When Ca3Lu4O9 (R3) is calculated with r2SCAN+D3(BJ), the static dielectric constant is 15.5.

We ran GGA-PBEsol on PdNiMg₂O₆ (R3) (remark: doubtful) and found that its static dielectric constant is 12.6.

When SrB2C2 (I4/mcm) is calculated with GAM (remark: doubtful), the static dielectric constant is 19.2.

We ran GGA-PBEsol on BeZnGe2As4 (I-4) (remark: doubtful) and found that its static dielectric constant is 16.1.

We ran GGA-PBEsol on Lu₄SO₇ (Cm) and found that its static dielectric constant is 14.4.

We ran GGA-PBEsol on SnRbSe₂S (P1̄) and found that its static dielectric constant is 12.6.

When AgNa₂Cl₃ (Immm) is calculated with GGA-PBEsol, the static dielectric constant is 8.0.

We ran GGA-PBEsol on Zn₂HgS₃ (Pmm2) (remark: doubtful) and found that its static dielectric constant is 12.5.

We ran GGA-PBEsol on Li₈TeS₃ (Pm3̄m) and found that its static dielectric constant is 8.2.

When Zn6Sb3AsO12 (Pc) is calculated with GGA-PBEsol, the static dielectric constant is 9.1.

When InAlSc₂N₄ (Pm) is calculated with GAM, the static dielectric constant is 12.9.

When V₂ZnMg₂O₈ (C2/m) is calculated with GGA-PBEsol, the static dielectric constant is 10.7.

When Ag₂Na₄ICl₅ (C2/m) is calculated with GGA-PBEsol, the static dielectric constant is 10.6.

We ran GGA-PBEsol on MgZn7SeTe7 (Pmm2) (remark: doubtful) and found that its static dielectric constant is 11.0.

We ran GGA-PBEsol on In₃AlCd₂O₈ (R3̄m) (remark: doubtful) and found that its static dielectric constant is 11.3.

When PtK₂I₂Br₂ (Cmmm) is calculated with GGA-PBEsol (remark: doubtful), the static dielectric constant is 6.6.

We ran GGA-PBEsol on LiRbCl₂ (P4/nmm) and found that its static dielectric constant is 7.5.

We ran GGA-PBEsol on Li₅NaTe₂F₂ (I4/mmm) (remark: doubtful) and found that its static dielectric constant is 38.5.

We ran GGA-PBEsol on ZrRb₂Cl₄Br₂ (I4/m) and found that its static dielectric constant is 7.3.

We ran GGA-PBEsol on PbMg₄Se₅ (Imm2) and found that its static dielectric constant is 8.9.

When SnSi₇C₈ (Pmm2) is calculated with GGA-PBEsol (remark: doubtful), the static dielectric constant is 11.0.

We ran GGA-PBEsol on CoCs₃H₆ (Fm3̄m) and found that its static dielectric constant is 10.4.

We ran GGA-PBEsol on BiHgBaRb (F4̄3m) (remark: doubtful) and found that its static dielectric constant is 31.7.

When SnGeSiO₆ (P312) is calculated with GGA-PBEsol, the static dielectric constant is 12.3.